First-principles data

Li2SrSnS4 (space group I-42m); GGA-PBE; hole effective mass mh* harmonically averaged over directions 0.800 m_e